Simulation summary

crystal; symmetry; case; functional; remark; isotropic ¹⁷⁷Hf hyperfine coupling a [MHz]; axial ¹⁷⁷Hf hyperfine coupling b (A∥ = a + 2b) [MHz]
HfO2; Pca21; C on O's site next to Zr on Hf's site, charge +1, spin 1/2, on the O site with 4 Hf at a mean 2.18 Å, about C1 symmetry, nucleus: Hf with 6 O at 2.02 to 2.35 Å and 1 C at 2.52 Å, 2.52 Å from the atom with the most spin; HSE06; "the electron may be partly the host's own; the isotropic part lacks core polarization"; 28.4; 6.90